First-principles data

Compound & Space group & Theory & Total energy with respect to the Fm-3m structure [meV atom⁻¹] \\
\hline
ZrS2 & Pa-3 & PBE+D3(BJ) & 3.02 \\
disodium sulfide & P6_3/mmc & DFT-LDA & 83.28 \\